DFT results

* FePSe3 in R-3: GGA-PBEsol (remark: doubtful) density of states within about 0.2 eV of the Fermi energy 0.598 states/eV per atom
* In3B5C in Amm2: GGA-PBE E_form 0.43 eV per atom
* AsIn2P in P-4m2: PBE+rVV10L (remark: doubtful: it includes the strain energy of another functional's geometry) relative energy E_rel (reference: R3m ordering) -1.351 meV atom⁻¹
* MoS2, atomically thin sheet, +0.5% uniaxial strain in its plane, at right angles to a shortest lattice vector: SevenNet-l3i5 (machine-learned potential) (remark: without LO-TO splitting) top zone-centre optical mode 467 cm^-1